{"formula": "C2H6Hg", "sg": "P21/c", "case": "under an applied pressure of 0.5 GPa", "xc": "DD-r²SCANH", "computed minimum direct band gap [eV]": 6.847}
{"formula": "C6H6BFO2", "sg": "P21/c", "case": "(010) biaxial strain, ε = +2%", "xc": "BLYP+D3(BJ)", "remark": "doubtful", "directional harmonic mean hole mass ⟨1/m_h*⟩⁻¹ [m₀]": 4.463}